Simulation summary

DFT (r2SCAN) run on LaSnO (P4/nmm, no. 129) finished: heat of formation = -2.33 eV/atom
r2SCAN+D4 run on Bi3SbS6 (P2_1/m, no. 11) finished: heat of formation = -0.42 eV/atom